Calculated properties

compound	symmetry	system	functional	result	experiment
monoclinic CaHg₂Te₃	#9	-	r2SCAN+rVV10	computed direct band gap 0.63 eV	-
AlS	R3m	-	DFT (r2SCAN)	net magnetization 0.00 μ_B/atom	-
tetragonal Ni₅Pd₄	#139	(110) surface plane	DFT (r2SCAN)	surface energy 1.71 J/m²	-
4H-NbSe2	P-6m2	-	r2SCAN+rVV10	bulk modulus 45 GPa	NbSe2 (P63/mmc): bulk modulus = 41 GPa